Fe9PtNi2 (space group No. 123) was studied in PBE, where its magnetization M equals 2.11 μB/atom. Within r2SCAN, V3MnO4F4 (space group No. 40) is found to have a magnetization M of 0.83 μB/atom. Within LAK, BaFe2ZrO6 (space group No. 123) is found to have a magnetization M of 0.92 μB/atom. Within PBEsol, IrCo2CuAl2 (space group No. 115) (remark: not the ground state) is found to have a magnetization M of 0.39 μB/atom. Sr2HfRuO6 (space group No. 12) (+4.5% (001) biaxial strain, out-of-plane dimension fixed) was studied in MS2, where its magnetization M equals 0.20 μB/atom. Within r2SCAN, K2CaV4O12 (space group No. 123) is found to have a magnetization M of 0.00 μB/atom. Within SCAN, TiHf2NbO8 (space group No. 47) is found to have a magnetization M of 0.03 μB/atom. Within AM05, WTi3O8 (space group No. 12) ((001) in-plane biaxial strain of +2%) (remark: doubtful: the result may owe much to the strain of another method's geometry) is found to have a magnetization M of 0.07 μB/atom. Within PBEsol, Fe2Co3MnNi2 (space group Pmmm) is found to have a magnetization M of 1.77 μB/atom. RuCo (space group No. 8) was studied in PBE, where its magnetization M equals 0.23 μB/atom. Within PBEsol, Sm2CuO4 (space group No. 139) (using the La2CuO4 cell parameters) is found to have a magnetization M of 1.41 μB/atom. Within LDA, V2WMoS8 (space group No. 187) is found to have a magnetization M of 0.00 μB/atom. Within PBEsol, Fe3Co2Ni (space group No. 10) is found to have a magnetization M of 2.07 μB/atom. Within PBEsol, Mn3Si (space group No. 221) (using the Ni3Si cell parameters) is found to have a magnetization M of 1.13 μB/atom. FeSb3 (space group No. 204) ([110]–[001] shear strain: +4.5%) was studied in PBEsol, where its magnetization M equals 0.24 μB/atom. Within r2SCAN+rVV10, SrTi2B2O7 (space group No. 155) (+3% uniaxial strain parallel to [11-20]) is found to have a magnetization M of 0.17 μB/atom. MnSn2 (space group No. 140) was studied in PBEsol, where its magnetization M equals 0.69 μB/atom. Within r2SCAN, EuPbTe2 (space group R-3m) is found to have a magnetization M of 1.75 μB/atom. Within revPBE, TiAl3O6 (space group R3) (+2.25% biaxial strain in the (0001) plane) is found to have a magnetization M of 0.10 μB/atom. Within MS2, an isolated sheet of VS2 (uniaxial strain of +3% in the sheet plane, transverse to the shortest primitive vector) is found to have a magnetization M of 0.32 μB/atom. NaMnSiO4 (space group Pnma) was studied in r2SCAN, where its magnetization M equals 0.57 μB/atom. Within PBEsol, rocksalt GdN (at 8 GPa) is found to have a magnetization M of 3.50 μB/atom. In the lab, GdN (Fm-3m) at ambient pressure shows a saturation moment per atom of 3.3 μB (0 K). Within PBEsol, Ti2Nb3CrN6 (space group No. 156) (+2% uniaxial strain parallel to [11-20]) is found to have a magnetization M of 0.18 μB/atom. Within PBEsol, Cu3Au-type VPt3 is found to have a magnetization M of 0.32 μB/atom. When it is measured, the saturation moment per atom is 0.0253 μB (Cu3Au type, atomically ordered).